r2SCAN molecular dynamics run on graphite (0001), one impact of a neutral 36 eV Ar atom, incident along the normal, aimed at a point 0.1 Å from the middle of the widest gap between the top atoms, on a line that passes 1.32 Å from C at the top and 1.36 Å from C at the top, slab at 0 K (remark: not checked against measurements; one trajectory, not a mean) finished: outgoing kinetic energy of the scattered argon projectile = 3.94 eV, fraction of incident energy retained by the reflected Ar = 10.9 %, θ_f (scattered Ar, from normal) = 3 deg, total scattering angle of reflected Ar with respect to the incident beam direction = 177 deg
r2SCAN molecular dynamics run on chlorinated monoclinic HfO2(-111), with 2.3 terminal Cl and 6.9 bridging Cl per nm², one impact of a neutral 25 eV Ar atom, incident along the normal, aimed at a point 0.1 Å from the highest Hf atom, on a line that passes 0.10 Å from Hf at the top and 1.27 Å from O 1.5 Å below the top, slab at 0 K (remark: not checked against measurements; one trajectory, not a mean) finished: outgoing kinetic energy of the scattered argon projectile = 9.22 eV, fraction of incident energy retained by the reflected Ar = 36.9 %, θ_f (scattered Ar, from normal) = 14 deg, total scattering angle of reflected Ar with respect to the incident beam direction = 166 deg